With r2SCAN, we obtain for monoclinic ordered TiGe$_{0.75}$Si$_{0.25}$(012) surface [P2$_1$/m] a surface energy γ of 1.50 J/m2.
With r2SCAN, we obtain for monoclinic Bi$_6$Zn$_2$Ru$_8$O$_{27}$(110) surface [C2] (remark: perhaps lowered by a distortion) a surface energy γ of 1.03 J/m2.
Calculations on trigonal K$_2$LiMnH$_6$(10-10) surface [P-3m1] with r2SCAN yield a surface energy γ of 0.25 J/m2.
With r2SCAN, we obtain for the (10-14) surface of SrHfP2 [R-3m] a surface energy γ of 0.63 J/m2.